{"compound": "slab model of the orthorhombic Pca21 Hf0.5Zr0.5O2 (011) surface (free-standing, 8 cation layers)", "system": "polar c axis, alternating Hf and Zr planes, under +1.5% biaxial strain, clean surfaces", "method": "r2SCAN+rVV10", "remark": "not checked against measurements; it may have no barrier to the lower form; only metastable", "vacuum level (VL) offset of the +P face with respect to the −P face [eV]": -1.64}
{"compound": "a free-standing (001) film of 6 cation layers cut from polar orthorhombic (Pca21) ZrO2", "system": "polar axis c, with 2 NH3 taken up on each face per 27 Å² cell, faces named by its polarization as cut", "method": "HSE06 on r2SCAN+rVV10 geometries", "remark": "not checked against measurements; the film left that phase as it relaxed, and what it became depends on the search; sensitive to the arrangement of H", "vacuum level (VL) offset of the +P face with respect to the −P face [eV]": 0.00}